Simulation summary

a-InGaZnO (In:Ga:Zn = 2:1:3), Zn atom (neighbours O at 1.89, 1.94, 1.97 and 2.05 Å; nearest metal Zn at 2.73 Å; 2.72 Å from the defect) at interstitial H (charge +1; as a hydroxyl; nearest metals Ga at 2.4 Å, In at 2.5 Å, Zn at 2.6 Å, Zn at 2.7 Å and In at 3.2 Å)
functional: r2SCAN
remark: such values missed their lab check; a learned potential made the glass; includes a lasting rearrangement of the glass; the sign means little, as η is near 1
⁶⁷Zn quadrupolar coupling constant C_Q: -27.7 MHz
η_Q: 0.98

a-InZnO (In:Zn = 1:2), Zn atom (bonded to 5 O at 2.03 to 2.25 Å), quenched structure 4, no defects
functional: HSE06 on r²SCAN geometries
remark: such values missed their lab check; a learned potential made the glass
⁶⁷Zn quadrupolar coupling constant C_Q: -13.1 MHz

a-GaZnO (Ga:Zn = 1:2), Zn atom (bonded to 4 O at 1.94 to 2.05 Å), quenched structure 7, no defects
functional: r2SCAN
remark: such values missed their lab check; a learned potential made the glass
⁶⁷Zn quadrupolar coupling constant C_Q: -16.5 MHz
η_Q: 0.23

a-InZnO (In:Zn = 1:3), Zn atom (bonded to 4 O at 1.90 to 2.07 Å), quenched structure 6, no defects
functional: r2SCAN
remark: such values missed their lab check; a learned potential made the glass
⁶⁷Zn quadrupolar coupling constant C_Q: -25.4 MHz
η_Q: 0.28

a-InGaZnO (In:Ga:Zn = 2:2:1), Zn atom (bonded to 4 O; 2.98 Å from the defect) at interstitial H (charge +1; as a hydroxyl; nearest metals In at 2.7 Å, Zn at 2.9 Å, In at 3.0 Å, Zn at 3.0 Å and In at 3.0 Å)
functional: LAK on r²SCAN geometries
remark: such values missed their lab check; a learned potential made the glass; includes a lasting rearrangement of the glass; the sign means little, as η is near 1
⁶⁷Zn quadrupolar coupling constant C_Q: 24.0 MHz

a-InGaZnO (In:Ga:Zn = 3:1:1), Zn atom (bonded to 4 O at 1.96 to 1.98 Å), quenched structure 5, no defects
functional: r2SCAN
remark: such values missed their lab check; a learned potential made the glass
⁶⁷Zn quadrupolar coupling constant C_Q: 16.9 MHz
η_Q: 0.88

amorphous In-Ga-Zn oxide (In:Ga:Zn = 2:3:1), Zn atom (bonded to 4 O; 3.20 Å from the defect) at interstitial H (charge +1; as a hydroxyl; nearest metals Ga at 2.6 Å, In at 2.7 Å, In at 2.7 Å, Zn at 3.2 Å and Ga at 3.2 Å)
functional: r2SCAN
remark: such values missed their lab check; a learned potential made the glass; includes a lasting rearrangement of the glass; the sign means little, as η is near 1
⁶⁷Zn quadrupolar coupling constant C_Q: 28.7 MHz
η_Q: 0.95

a-InGaZnO (In:Ga:Zn = 1:3:6), Zn atom (bonded to 4 O; to 5 O without the defect; 3.15 Å from the defect) at an O vacancy (charge +2; the missing O was bonded to 2 Ga and 1 Zn; nearest metals Ga at 1.8 Å, Zn at 1.9 Å, Ga at 2.7 Å, In at 3.1 Å and Zn at 3.1 Å)
functional: HSE06 on r²SCAN geometries
remark: such values missed their lab check; a learned potential made the glass
⁶⁷Zn quadrupolar coupling constant C_Q: -15.7 MHz

a-InZnO (In:Zn = 1:5), Zn atom (bonded to 4 O; 3.52 Å from the defect) at an O vacancy holding one H (charge -1; as H on metal; the missing O was bonded to 2 In and 1 Zn; nearest metals In at 1.7 Å, Zn at 1.8 Å, In at 2.6 Å, Zn at 2.8 Å and In at 3.0 Å)
functional: r2SCAN
remark: such values missed their lab check; a learned potential made the glass; it may ionize in a larger cell; metals trap two of the electrons, and in HSE06 such forms are almost never as stable as charge +1
⁶⁷Zn quadrupolar coupling constant C_Q: 25.1 MHz
η_Q: 0.63

a-InGaZnO (In:Ga:Zn = 3:2:1), Zn atom (bonded to 5 O; 2.64 Å from the defect) at an O vacancy holding one H (charge -1; as H on metal; the missing O was bonded to 1 In, 2 Ga and 1 Zn; nearest metals Ga at 1.8 Å, In at 1.9 Å, Ga at 2.3 Å, Zn at 2.3 Å and Ga at 3.5 Å)
functional: HSE06 on r²SCAN geometries
remark: such values missed their lab check; a learned potential made the glass; metals trap two of the electrons, and in HSE06 such forms are almost never as stable as charge +1
⁶⁷Zn quadrupolar coupling constant C_Q: 13.7 MHz

amorphous In-Ga-Zn oxide (In:Ga:Zn = 5:1:6), Zn atom (bonded to 5 O; 2.84 Å from the defect) at interstitial H (charge -1; as a hydroxyl; nearest metals Zn at 2.4 Å, Zn at 2.4 Å, Zn at 2.4 Å, Ga at 2.6 Å and In at 2.7 Å)
functional: r2SCAN
remark: such values missed their lab check; a learned potential made the glass; it may ionize in a larger cell; metals trap two of the electrons, and in HSE06 such forms are almost never as stable as charge +1; includes a lasting rearrangement of the glass
⁶⁷Zn quadrupolar coupling constant C_Q: 20.0 MHz
η_Q: 0.33

amorphous In-Zn oxide (In:Zn = 2:1), Zn atom (bonded to 4 O at 1.97 to 2.04 Å), defect-free, quenched sample 7
functional: HSE06 on r²SCAN geometries
remark: such values missed their lab check; a learned potential made the glass
⁶⁷Zn quadrupolar coupling constant C_Q: 14.2 MHz

InGaZnO4 (amorphous, quench rate = 270 K/ps), Zn atom (bonded to 4 O; 3.00 Å from the defect) at an O vacancy holding one H (charge -1; as H on metal; the missing O was bonded to 1 In, 1 Ga and 2 Zn; nearest metals Ga at 1.7 Å, Zn at 1.9 Å, In at 2.1 Å, Zn at 2.2 Å and Zn at 3.4 Å)
functional: HSE06 on r²SCAN geometries
remark: such values missed their lab check; a learned potential made the glass; metals trap two of the electrons, and in HSE06 such forms are almost never as stable as charge +1
⁶⁷Zn quadrupolar coupling constant C_Q: 25.5 MHz

a-GaZnO (Ga:Zn = 1:1), Zn atom (bonded to 4 O at 1.95 to 2.13 Å), quenched structure 6, no defects
functional: r2SCAN
remark: such values missed their lab check; a learned potential made the glass
⁶⁷Zn quadrupolar coupling constant C_Q: 18.5 MHz
η_Q: 0.33

a-InGaZnO (In:Ga:Zn = 3:1:2), Zn atom (bonded to 4 O; 3.81 Å from the defect) at interstitial H (charge -1; as a hydroxyl; nearest metals Zn at 2.4 Å, Zn at 2.5 Å, Ga at 2.9 Å, Ga at 3.2 Å and In at 3.3 Å)
functional: LAK on r²SCAN geometries
remark: such values missed their lab check; a learned potential made the glass; it may ionize in a larger cell; metals trap two of the electrons, and in HSE06 such forms are almost never as stable as charge +1; includes a lasting rearrangement of the glass
⁶⁷Zn quadrupolar coupling constant C_Q: 13.8 MHz

amorphous Ga-Zn oxide (Ga:Zn = 2:1), Zn atom (bonded to 4 O; 3.72 Å from the defect) at an O vacancy (charge +2; the missing O was bonded to 3 Ga; nearest metals Ga at 2.7 Å, Ga at 2.7 Å, Ga at 3.3 Å, Zn at 3.3 Å and Ga at 3.3 Å)
functional: r2SCAN
remark: such values missed their lab check; a learned potential made the glass
⁶⁷Zn quadrupolar coupling constant C_Q: 25.5 MHz
η_Q: 0.27

amorphous In-Ga-Zn oxide (In:Ga:Zn = 1:2:1), Zn atom (bonded to 4 O; 2.76 Å from the defect) at an O vacancy holding one H (charge +1; as H on metal; the missing O was bonded to 1 In and 2 Ga; nearest metals Ga at 1.9 Å, In at 2.1 Å, Ga at 2.4 Å, Zn at 2.8 Å and In at 3.6 Å)
functional: LAK on r²SCAN geometries
remark: such values missed their lab check; a learned potential made the glass
⁶⁷Zn quadrupolar coupling constant C_Q: 14.8 MHz

a-InGaZnO (In:Ga:Zn = 1:1:4), Zn atom (bonded to 4 O; 3.93 Å from the defect) at interstitial H (charge +1; as a hydroxyl; nearest metals Zn at 2.4 Å, Zn at 2.5 Å, Zn at 2.5 Å, Zn at 2.7 Å and In at 3.2 Å)
functional: HSE06 on r²SCAN geometries
remark: such values missed their lab check; a learned potential made the glass
⁶⁷Zn quadrupolar coupling constant C_Q: 25.5 MHz

amorphous In-Ga-Zn oxide (In:Ga:Zn = 1:1:2), Zn atom (bonded to 4 O; 2.86 Å from the defect) at an O vacancy holding two H (charge +2; as one H on metal and a hydroxyl; the missing O was bonded to 1 Ga and 2 Zn; nearest metals Ga at 1.9 Å, Zn at 2.0 Å, Zn at 2.5 Å, Ga at 3.3 Å and Zn at 3.4 Å)
functional: HSE06 on r²SCAN geometries
remark: such values missed their lab check; a learned potential made the glass
⁶⁷Zn quadrupolar coupling constant C_Q: -21.6 MHz

a-GaZnO (Ga:Zn = 1:5), Zn atom (bonded to 4 O; 3.80 Å from the defect) at an O vacancy holding one H (charge -1; as H on metal; the missing O was bonded to 1 Ga and 2 Zn; nearest metals Ga at 1.5 Å, Zn at 1.5 Å, Zn at 1.9 Å, Zn at 3.1 Å and Zn at 3.2 Å)
functional: HSE06 on r²SCAN geometries
remark: such values missed their lab check; a learned potential made the glass; it may ionize in a larger cell; metals trap two of the electrons, and in HSE06 such forms are almost never as stable as charge +1
⁶⁷Zn quadrupolar coupling constant C_Q: -20.2 MHz

a-InZnO (In:Zn = 1:1), Zn atom (neighbours O at 1.90, 1.92 and 2.01 Å; H at 1.66 Å; nearest metal Zn at 2.98 Å; 1.66 Å from the defect) at an O vacancy holding two H (charge +2; as one H on metal and a hydroxyl; the missing O was bonded to 3 In and 1 Zn; nearest metals Zn at 1.8 Å, In at 2.2 Å, In at 2.3 Å, In at 2.8 Å and In at 3.0 Å)
functional: HSE06 on r²SCAN geometries
remark: such values missed their lab check; a learned potential made the glass; the sign means little, as η is near 1
⁶⁷Zn quadrupolar coupling constant C_Q: 17.6 MHz
η_Q: 0.95

amorphous In-Ga-Zn oxide (In:Ga:Zn = 1:4:1), Zn atom (bonded to 4 O; 3.44 Å from the defect) at an O vacancy with one H 3.1 Å away (charge -1; as H on metal; the missing O was bonded to 3 Ga; the metals nearest to the vacant site are Ga at 1.6 Å, Ga at 2.3 Å, Ga at 2.6 Å, Ga at 3.0 Å and Zn at 3.2 Å)
functional: r2SCAN
remark: such values missed their lab check; a learned potential made the glass; it may ionize in a larger cell; metals trap two of the electrons, and in HSE06 such forms are almost never as stable as charge +1; includes a lasting rearrangement of the glass
⁶⁷Zn quadrupolar coupling constant C_Q: 54.7 MHz
η_Q: 0.35

a-InZnO (In:Zn = 5:1), Zn atom (neighbours O at 1.95, 2.05, 2.05 and 2.19 Å; H at 1.89 Å; nearest metal In at 3.06 Å; 1.89 Å from the defect) at an O vacancy holding one H (charge +1; as H on metal; the missing O was bonded to 3 In and 1 Zn; nearest metals In at 1.8 Å, In at 2.0 Å, Zn at 2.2 Å, In at 2.4 Å and In at 3.4 Å)
functional: HSE06 on r²SCAN geometries
remark: such values missed their lab check; a learned potential made the glass; includes a lasting rearrangement of the glass
⁶⁷Zn quadrupolar coupling constant C_Q: 15.4 MHz
η_Q: 0.82